Formula	Space group	Method	Highest principal long-wave refractive index	Energy of the single oscillator that stands for its dispersion [eV]
orthorhombic beryllium gallium tin oxide Be₂Ga₂SnO₇	Cmc2₁	r2SCAN with the gap of HSE06, with independent particles	1.75	10.9
Zn2Be3Si5N10	Pna21	r2SCAN with the gap of HSE06, with independent particles	2.07	10.8
rhombohedral magnesium indium selenide	R3̄m	r2SCAN with the gap of HSE06, with independent particles	2.70	4.8
hexagonal thorium zirconium sulfide Th₂ZrS₆	P6̄2m	r2SCAN+rVV10 with the gap of HSE06, with independent particles	3.09	3.7
triclinic In₄Al₁₅BAs₂₀	P1	r2SCAN+rVV10 with the gap of HSE06, with independent particles	2.99	4.8
monoclinic LiMg₂Be₈AlN₈	C2/m	r2SCAN with the gap of HSE06, with independent particles	2.10	10.6
double perovskite strontium aluminum tantalate	Fm3̄m	r2SCAN with the gap of HSE06, with independent particles	1.98	9.9
MgAl2Se4	R-3m	r2SCAN with the gap of HSE06, with independent particles	2.43	6.4
monoclinic bismuth magnesium oxide Bi₄MgO₉	P2/c	r2SCAN with the gap of HSE06, with independent particles	2.33	5.9
trigonal LiMg₃Be₇BN₈	P3m1	r2SCAN with the gap of HSE06, with independent particles	2.08	10.6
δ-bismuth triborate	-	r2SCAN with the gap of HSE06, with independent particles	2.01	9.8
Be5Si2N6	C2/c	r2SCAN with the gap of HSE06, with independent particles	2.06	11.2